Simulation summary

Within r2SCAN, Ti2Ru4SnGe (space group P4/mmm) is found to have an atomic volume of 14.6 Å³ per atom.

Within B3LYP, ZrPdSi (space group Pnma) (remark: doubtful: the cell isn't fully relaxed) is found to have a calculated max. energy gap near E_F of 0.472 eV and a calculated energy gap between occupied and unoccupied states of 0.472 eV.

Within r2SCAN+D3(BJ)-ATM, a neutral Al vacancy (V_{Al}) in ZrTa2AlC2 (space group P6_3/mmc) (48-atom simulation cell) (remark: doubtful: the average over energy may be far from the value at the Fermi level itself, and can even change the other way) is found to have a density of states within about 0.4 eV of the Fermi energy of 0.318 states/eV per atom.

A (010)-oriented surface of NbPtGe (space group P2_1/m) (3.9 Å thick layer) was studied in HSE03, where its density of states within about 0.2 eV of the Fermi energy equals 0.539 states/eV per atom.